Simulation summary

Crystal, Space group, Case, Method, Remark, Result
SbAs3S4Te2, Cm, on the lattice of SbGa3S4Te2, DFT-PBEsol, -, hole conductivity effective mass (directional harmonic mean) 0.611 m_0
IrSbTe, P213, -1% biaxial strain in the (111) plane, DFT-r2SCAN, -, hole conductivity effective mass (directional harmonic mean) 0.280 m_0; E_strain 3.789 meV per atom; mean in-plane normal stress in the tension-positive convention -2.748 GPa
Be1 Cd3 S2 Te2, "Pm, No. 6", "+1.5% (001) biaxial strain, out-of-plane dimension fixed", DFT-PBEsol, -, hole conductivity effective mass (directional harmonic mean) 0.215 m_0; E_strain 3.794 meV per atom; mean in-plane normal stress in the tension-positive convention 1.708 GPa
F (fluorine), "Pbca, No. 61", -, SCAN+rVV10, doubtful, hole conductivity effective mass (directional harmonic mean) 7.236 m_0
Ca5P8, C2/m, +2% biaxial strain in the (001) plane, DFT-r2SCAN, -, hole conductivity effective mass (directional harmonic mean) 0.746 m_0; E_strain 6.640 meV per atom; mean in-plane normal stress in the tension-positive convention 2.357 GPa
Mo3 S1 Se5, "Cm, No. 8", "+1.5% (001) biaxial strain, out-of-plane dimension fixed", GFN1-xTB (tight binding), -, hole conductivity effective mass (directional harmonic mean) 1.636 m_0
Ge3 Ni1 Pt2 Zr3, "P3m1, No. 156", keeping the Ti₃Pt₂NiGe₃ lattice, DFT-PBEsol, -, hole conductivity effective mass (directional harmonic mean) 0.802 m_0
B1 Cu1 S1 Se1, "Cc, No. 9", pressure: 16 GPa, GLLB-SC, -, hole conductivity effective mass (directional harmonic mean) 0.346 m_0
C18H8B2N4O4, P-1, -, r2SCAN+D3(BJ), doubtful, hole conductivity effective mass (directional harmonic mean) 1.131 m_0
Lu3AlO6, Cmc21, +3.6% biaxial strain in the (100) plane, DFT-PBEsol, doubtful, hole conductivity effective mass (directional harmonic mean) 1.435 m_0
Ca3Sc3Ge2TaO14, P321, -, DFT-PBEsol, -, hole conductivity effective mass (directional harmonic mean) 1.945 m_0
Hg3 Mg4 Se3 Te4, "R3m, No. 160", -, DFT-r2SCAN, -, hole conductivity effective mass (directional harmonic mean) 0.198 m_0
Ce2 Hf1 O6, "P3̄m1, No. 164", -1% uniaxial deformation along [0001], DFT-r2SCAN, -, "hole conductivity effective mass (directional harmonic mean) 1.838 m_0; E_strain 0.790 meV per atom; uniaxial stress (+ tensile, − compressive) -1.848 GPa"
C₈H₇NO₂, "P2₁, No. 4", -, DFT-r2SCAN, doubtful, hole conductivity effective mass (directional harmonic mean) 2.240 m_0
K1 S1 Tl1, "Pnma, No. 62", -, DFT-r2SCAN, -, hole conductivity effective mass (directional harmonic mean) 1.879 m_0; Voigt–Reuss–Hill shear modulus 7.48 GPa; Hill-averaged Young's modulus 19.48 GPa; νH 0.302; polycrystalline longitudinal sound velocity 2.296 km/s
Ba1 Br6 La1 Na1, "P3, No. 143", "+1% (0001) biaxial strain, out-of-plane dimension fixed", DFT-r2SCAN, doubtful, hole conductivity effective mass (directional harmonic mean) 1.982 m_0
C₁₁H₁₅AuCl₂N₂O₂, "P1, No. 1", -, r2SCAN+D3(BJ)-ATM, -, hole conductivity effective mass (directional harmonic mean) 4.022 m_0
Cd5 S1 Te5 Zn1, "Pmm2, No. 25", -, DFT-PBEsol, -, hole conductivity effective mass (directional harmonic mean) 0.156 m_0; median energy of optical transitions 4.249 eV
Ag1 Cs1 S3, "C2/c, No. 15", +1% (001) biaxial strain, DFT-PBEsol, -, hole conductivity effective mass (directional harmonic mean) 1.369 m_0; E_strain 0.336 meV per atom; mean in-plane normal stress in the tension-positive convention 0.241 GPa
Ca2 Cd1 O6 U1, "Fm3̄m, No. 225", -, DFT-r2SCAN, doubtful, hole conductivity effective mass (directional harmonic mean) 1.113 m_0
Ba1 Ge1 O5 Zr1, "C2/c, No. 15", -, HLE17, doubtful, hole conductivity effective mass (directional harmonic mean) 3.904 m_0
C5FeO5, C2/c, "+2.4% biaxial strain in the (100) plane, other dimensions held", HSE06+D3, doubtful, hole conductivity effective mass (directional harmonic mean) 7.371 m_0
Cs1 Na2 Sb1 Se4, "I4̄2m, No. 121", +0.8% uniaxial deformation along [100], DFT-r2SCAN, -, "hole conductivity effective mass (directional harmonic mean) 1.677 m_0; E_strain 0.113 meV per atom; uniaxial stress (+ tensile, − compressive) 0.230 GPa"
As2 Ba3 Be3 H3 P1, "R3, No. 146", +0.8% (101̄0) biaxial strain, DFT-r2SCAN, doubtful: two programs disagree under PBEsol, hole conductivity effective mass (directional harmonic mean) 0.968 m_0
SrSnZr2O6, R3, -, MS-B86bl, -, hole conductivity effective mass (directional harmonic mean) 1.173 m_0
Nb1 Rb3 Se1 Te3, "R3m, No. 160", -, DFT-PBEsol, -, hole conductivity effective mass (directional harmonic mean) 0.808 m_0; elastic constant C11 16.21 GPa; elastic constant C12 10.38 GPa; elastic constant C13 9.09 GPa; elastic constant C33 23.86 GPa
CuSbSeTe, R-3m, -, rSCAN, -, hole conductivity effective mass (directional harmonic mean) 0.435 m_0
Al6 B1 N8 Y1, "P3m1, No. 156", -, SCAN, -, hole conductivity effective mass (directional harmonic mean) 1.173 m_0
Fe1 Na1 O6 Sb2, "R3, No. 146", -, DFT-PBEsol, not the ground state; doubtful: it relaxed to a cell whose proportions differ from the given one's by over 8%, hole conductivity effective mass (directional harmonic mean) 4.258 m_0; maximum atom-resolved spin moment 3.932 μB
SrSnO3, Imma, +3.6% uniaxial strain along [010], PBEsol+D3(BJ), doubtful, hole conductivity effective mass (directional harmonic mean) 1.775 m_0
Ca2ScBiO6, Fm-3m, -, DFT-r2SCAN, doubtful, hole conductivity effective mass (directional harmonic mean) 1.200 m_0
Mg2LaTaO6, R-3, +1% uniaxial strain along [11-20], N12, doubtful, hole conductivity effective mass (directional harmonic mean) 3.009 m_0